First-principles data

PW6B95-D3(BJ)//ωB97X-D3(BJ) run on gas-phase formation of SiH2ISiCl3 and HI from SiH2I2 and SiHCl3 by silylation (remark: not checked against measurements) finished: heat of reaction ΔH at 298 K = 71.7 kJ/mol
r²SCAN run on amorphous In-Ga oxide (In:Ga = 3:1), O atom (bonded to 3 In and 1 Ga at 1.83 to 2.30 Å), defect-free, quenched sample 6 (remark: such values missed their lab check; a learned potential made the glass) finished: ¹⁷O QCC (C_Q) = -2.66 MHz, asymmetry parameter η of the electric field gradient tensor = 0.67
GGA-PBEsol run on yttrium monosilicide (Cmcm), O_i–Vac_Y complex, in a hole beside the vacant site (remark: not checked against measurements; probably only metastable against splitting into two defects) finished: defect formation energy relative to the lowest-energy O site at the Y-rich limit where a native defect becomes spontaneous = 5.78 eV, defect formation energy relative to the lowest-energy O site at the Si-rich limit where a native defect becomes spontaneous = 1.31 eV, formation energy relative to the most stable O site, at the midpoint of the chemical potential range = 3.10 eV
rev-vdW-DF2//r²SCAN+rVV10 run on bare β-Si3N4(0001), reaction ZrCp(NMe2)3 → Zr(C5H5)(NMe2)2* + NMe2* (dissociative adsorption), 1.50 nm² surface cell (remark: r2SCAN+rVV10 missed its lab check on barriers) finished: E(TS) − E(adsorbed reactants) = 1.16 eV, saddle-point energy relative to the reactant asymptote = -4.88 eV, barrier ΔE‡ to the back reaction = 0.43 eV
LAK on r²SCAN geometries run on R3m-phase InGaZnO4 doped on the Ga site at B/(B + Ga) = 11.1 at.% (1.4×10²¹ B atoms/cm³), Ga and Zn on separate crystal planes, periodically arranged neutral dopants, cell fixed to the undoped r2SCAN one, site point group m, spin-orbit interaction omitted (remark: not checked against measurements; another form is close in energy, and other methods may prefer it; the valence band edge is ill-defined) finished: doping-induced shift of the lowest sublevel of the split valence band edge = -0.239 eV, spectral weight (SW) of the lowest of the levels split from the top of the valence band = 43 %, valence band edge shift due to doping (second split component from the bottom) = 0.261 eV, VBM spectral weight (second split component from the bottom) = 21 %, doping-induced energy shift of the 3rd-lowest sublevel of the split valence band edge = 0.302 eV, spectral weight of the third-lowest split valence-band-edge level = 18 %
harmonic transition-state theory on rev-vdW-DF2 run on surface reaction CH3C(CH3)NCH_ads → CH3C(CH2)NCH_ads + H_ads on NiSi(010) terminated by both Ni and Si atoms (axis convention b < a < c) (remark: this method missed its lab check on barriers) finished: log10 k_fwd (s⁻¹) at 200 °C = 5.4, log10 k_fwd (s⁻¹) at 300 °C = 6.8, log10 k_fwd (s⁻¹) at 400 °C = 7.8, log10 of the reverse rate coefficient in s⁻¹ per surface site at 300 °C, for unit coverages of the reacting species = 4.2
G0W0@ωB97X-D3(BJ)//ωB97X-D3(BJ) run on gaseous Al(NMe2)3, name: tris(dimethylamido)aluminium finished: EB of occupied level 1 (numbered from the HOMO, degenerate levels grouped) = 8.2 eV
HSE run on near-interface Si dangling bond with one Ge and two Si back-bonds at SiO2-covered Si0.75Ge0.25(110) strained to Si, 0.8 Å into the Si0.75Ge0.25 from interface 2, total charge +1, reaction: Si-H + H on an anion → bare Si + H2 (remark: one path at one site in one model; the H2 is bound to the site; the reactants have a lower arrangement; this method missed its lab check) finished: forward activation energy = 0.54 eV, EFS − EIS = 0.34 eV
HSE06 on r²SCAN geometries run on amorphous oxide with a metal composition of In:Ga:Zn = 2:3:1, O atom (bonded to 1 In and 2 Ga; 2.99 Å from the defect) at interstitial H (charge -1; as H on metal; nearest metals Ga at 1.7 Å, Zn at 1.7 Å, Ga at 2.5 Å, In at 3.5 Å and In at 3.6 Å) (remark: such values missed their lab check; a learned potential made the glass; usually not the lowest form at this charge; includes a lasting rearrangement of the glass; the sign means little, as η is near 1) finished: ¹⁷O QCC (C_Q) = 4.47 MHz
GGA-PBEsol run on Ta (Im-3m), Nb on Ta's site at the 1/2⟨111⟩ edge dislocation, Burgers vector 1/2⟨111⟩, line along ⟨112⟩, glide plane (110), one defect per 8.0 Å of line (remark: the same calculation in r2SCAN missed its lab check) finished: defect–dislocation binding energy, positive for attraction = 0.06 eV
ωB97M-V/SMD//B3LYP-D4 run on TS2 for cleavage of the Si–O bond of the SiO2 model cluster Si(OH)2F-OSi(OH)3 by H3PO4 in water, no further explicit waters, etchant at 1 mol/L, associative path; at this point: H transfer finished: WBI(Si–O_leaving) = 0.45, q_IAO(central Si) = 1.94 e, IAO charge q(O) of the leaving atom = -0.95 e
r²SCAN+rVV10 run on Al(111) with no preadsorbed species, band of the skeletal bend at N bonded to Al and two C (mixed with the motion of the slab's own bonds; Al-N stretch of N bonded to Al and two C; one mode per cell) at the reacting site after the step Hf(NMe2)4 → Hf(NMe2)3* + NMe2*, 1.1 nm² supercell (remark: not checked against measurements; the product may have lower forms) finished: IIR per cell (E ⊥ surface) = 0.7 km/mol
rev-vdW-DF2 run on reaction Cu(iPr-amd)* → Cu* + iPr-amd* on Al/Cu-terminated θ-CuAl2(101), iPr-amd: N,N'-diisopropylacetamidinate (remark: this method puts whole depositions too far uphill) finished: reaction energy at infinite separation of the adsorbed species = 0.00 eV
rev-vdW-DF2 run on CHC on the Sc/Si-terminated ScSi(010) surface (c < a < b setting) (remark: this method missed its lab check) finished: formation energy (reference species: CH4(g), H2(g)) = 2.98 eV
r²SCAN ΔSCF on r²SCAN+rVV10 geometries run on NH2-, OH- and NH-terminated amorphous Si2N2O (1.7, 3.4 and 3.4 per nm², respectively), surface N atom (bonded to 2 H and Si, and to C of the adsorbate; donating an H bond to N; 0.5 Å below the adsorbate-free surface's top heavy atom) beside intact adsorbed hexafluoroacetylacetone (enol), adsorbed at an areal density of 0.85/nm² (remark: its lab check passed, but had no case like this; one small patch, and a learned potential made the glass; the surface is metastable, as it has a lower form; at best metastable, as a reacted form is lower) finished: N 1s core-level binding energy (CLBE, from the surface's pre-adsorption vacuum level, aligned to one measured peak) = 405.72 eV, ΔBE(N 1s) vs. the substrate peak = 3.52 eV, N 1s initial-state shift vs. the substrate line = 3.09 eV, final-state term of ΔEB(N 1s) relative to the substrate peak = 0.43 eV
r²SCAN run on Al3Os2 (I4/mmm), unsupported (110) film with a thickness of 0.66 nm, made, thickness of 3 atomic planes finished: relaxed interlayer distance between layers 1 and 2 from the top = 2.193 angstrom, relaxed interlayer distance between layers 2 and 3 from the top = 2.193 angstrom
RPBE//rev-vdW-DF2 run on surface decomposition of CH3* to CH2* + H* on the Si termination of Mo5Si3(110) (remark: not checked against measurements) finished: reaction energy at infinite separation of the adsorbed species = -0.09 eV
CCSD(T)//ωB97X-D3(BJ) run on the gas-phase dissociative electron attachment e⁻ + LaEt2(NH2) → LaEt2⁻ (rearranged) + NH2 (remark: not checked against measurements) finished: reaction threshold energy from thermochemistry at 0 K = 3.27 eV
r²SCAN+rVV10 run on WCl5 adsorption on the bare alpha-quartz SiO2(0001) slab capped by siloxane bridges, adsorbed without dissociation, 0.70/nm² finished: E_def(surface) = 0.00 eV, adsorbate strain energy (distortion/interaction analysis) = 0.01 eV, interaction energy (E_int) of the distorted fragments, adsorbate and surface = -0.43 eV, non-local van der Waals contribution to the adsorption energy = -0.32 eV, ZPE change on adsorption = 0.01 eV, top harmonic vibrational wavenumber of the adsorbate = 419 cm^-1
r²SCAN run on Ta4N5 (I4/m), diffusion of interstitial Fe finished: Bader charge on Fe at the saddle point = 0.83 e, magnetic moment of Fe at the transition state = 2.55 Bohr magnetons, relaxation volume at the saddle point = 13.3 Å³, minimum Fe-N distance at the transition state = 1.97 angstrom, minimum Fe-Ta distance at the transition state = 2.50 angstrom
r²SCAN run on amorphous In-Ga-Zn oxide (In:Ga:Zn = 1:1:2), 11 O atoms (those within 4 Å of the defect) at an O vacancy (charge +2; the missing O was bonded to 2 In, 1 Ga and 1 Zn; nearest metals In at 2.3 Å, Zn at 2.5 Å, Ga at 2.8 Å, In at 2.8 Å and Ga at 3.0 Å) (remark: not checked against measurements; a learned potential made the glass; without the cell's charged background, about 0.2 eV higher per unit of positive charge) finished: mean initial-state O 1s core-level shift (CLS) in binding energy vs. the same atoms without the defect = 0.21 eV
r²SCAN-D4/SMD//B3LYP-D4 run on In–O bond cleavage in InCl2(H2O)-OIn(OH)2(H2O) (a cluster model of In2O3) by F⁻ in aqueous solution, 3 added explicit waters, c(etchant) = 1 mol/L, via initial addition of the new group to the metal (remark: this method missed its lab check; the metal has fewer neighbors than in many solids, so may react far more easily than its film; the metal may hold too few waters; ωB97M-V's barriers on metals are below measured ones; forms with a further bridge, which can be much lower, were left out) finished: Gibbs free energy barrier at 25 °C (largest rise from the reactants or any preceding minimum) = 40.7 kJ/mol, common logarithm of the transition-state theory (TST) rate per bond per second in 1 molar etchant at 25 °C = 5.7
DD-PBE0 on HSE06 geometries run on ferroelectric orthorhombic hafnia, Mg_Hf–Si_Hf complex, charge -3, spin 1/2, about C1 symmetry, nucleus: O with 1 Si at 1.70 Å and 2 Hf at 2.08 to 2.23 Å, 1.7 Å from the atom with the most spin (remark: the electron may be partly the host's own; the sign means little, as η is near 1) finished: CQ(¹⁷O) = -3.62 MHz
rev-vdW-DF2//r²SCAN+rVV10 run on (001)-oriented SnF4 surface, ligand transfer F* + BCl3 → Cl* + BFCl2, which hands Cl to a top Sn atom (originally bonded to 6 F; already with 2 Cl in place of as many F), surface unit cell of 1.65 nm² (remark: not checked against measurements; a state may be metastable) finished: E_rxn for the most stable form of the surface found, isolated reactants to isolated products = -0.42 eV